Computed values

DFT-PBEsol gives a (110)-oriented surface of CaAg2TeSe4 (Imma, #74) (11.3 Å film) a surface energy σ of 0.30 J/m2.
DFT-HSE06 predicts that Ca2NiZn7 intermetallic (P-4m2, #115) (remark: doubtful) has a N(E) within ~0.4 eV of E_F of 0.343 states/eV per atom.